Simulation summary

transition-state theory on optB88-vdW//r2SCAN+rVV10 (no better than guessing on published processes) gives the initial uptake of (cyclopentadienyl)tris(dimethylamido)hafnium after the inhibitor benzaldehyde (100 Pa; a layer with a one-molecule gap in each cell wherever it stays) on W(110) (clean) vs. a-SiO2 (4.1 OH nm⁻²) (precursor at 10 Pa) (remark: r2SCAN+rVV10 missed its lab check on sticking probabilities; first steps on ideal surfaces, not a film's selectivity; one patch of a glass that a learned potential made; the slab has a lower form; this approach missed its lab check on selectivity; uptake on W(110) may be too high) a log10 of the uptake rate on W(110) over that on SiO2 (150 °C) of 0.0, a log10 of the uptake rate on W(110) over that on SiO2 (250 °C) of 0.0 and a log10 of the uptake rate on W(110) over that on SiO2 (350 °C) of 0.0.